DFT results

[DD-r2SCANH with spin-orbit coupling] CdIn2SnP4 (space group I-42m): DD-r²SCANH direct–fundamental gap difference Eg,dir − Eg = 0.00 eV
[r2SCAN+rVV10] Pa2CBr (space group R-3m): enthalpy of formation = -0.81 eV/atom
[RPBE] Mg2Cr8Ir4Pd9Ag (001) surface (space group P4/mmm): Ead of O using RPBE = 0.29 eV, *CO adsorption energy ΔE from RPBE = -0.69 eV, O adsorption energy minus CO adsorption energy (RPBE) = 0.98 eV
[r²SCAN] tantalum pentoxide (100) surface (space group Pnma): IP = 8.91 eV
[r²SCAN] Ta11Ru6Hg2 (010) surface (space group Cmmm): surface energy = 0.46 J/m²
[PBEsol] ScPd2 (space group P6222): enthalpy of formation = -0.86 eV/atom
[r²SCAN] CsBa2Ta3O10 (space group P4/mmm): Eb (hydrogenic donor) = 30.31 meV, effective Bohr radius of a hydrogenic donor = 8.4 angstrom, static permittivity εs in the screened Coulomb potential of a point charge = 26.8
[r²SCAN] PdSbO4 (11-1) surface (space group P21/c): surface energy = 0.85 J/m²
[evGW0] Sr2CaO3 (space group P-3m1): calculated Eg = 6.06 eV
[HSE06] AgScSi2O6 (space group C2/c): net magnetization = 0.00 Bohr magnetons per atom
[r2SCAN+rVV10] Y6HfN6F2 (space group R-3m): enthalpy of formation = -2.42 eV/atom
[r²SCAN] cobalt diboride (space group P21/m), non-spin-polarized: cell volume per atom = 7.7 Å³/atom
[r²SCAN] GdNi3 (space group P63/mmc): shear modulus = 58 GPa, Young's modulus (Y) = 152 GPa
[r²SCAN] CuSi2N3 (100) surface (space group Cmc21): IP = 5.57 eV
[r2SCAN+U] magnesium chromite (100) surface (space group Fd-3m), on: cation: E_ads(H2O) on a metal or metalloid ion = -0.90 eV, E_ads(NH3) on a metal or metalloid ion = -1.06 eV, H2O adsorption energy minus NH3 adsorption energy on a metal/metalloid cation = 0.16 eV
[r²SCAN] Co8Ga (space group I4/mmm): shear modulus = 90 GPa, Young's modulus (Y) = 234 GPa